Computed values

compound  space group  case  functional  result
Cu3Au-type PdCu3  -  at 1.5 gigapascals  PET-MAD-S 1.6 (machine-learned potential)  lowest Γ-point phonon frequency excluding acoustic modes (imaginary reported as negative) 136.5 cm⁻¹
Hf3Nb5Ru4  I4/mmm, tetragonal  +1% [001] uniaxial strain  PBEsol  electronic density of states near the Fermi level (within about 0.4 eV) 0.817 states/eV per atom; strain energy Es 0.749 meV/atom; σ (uniaxial, tension positive) 1.368 GPa
SrPdAuSi2  I-4m2  -1.2% uniaxial strain along [110]  r2SCAN+SOC  electronic density of states near the Fermi level (within about 0.2 eV) 0.419 states/eV per atom; strain energy Es 0.783 meV/atom; σ (uniaxial, tension positive) -1.114 GPa
Hf3BN2  Immm, orthorhombic  -  HISS+SOC  electronic density of states near the Fermi level (within about 0.2 eV) 0.164 states/eV per atom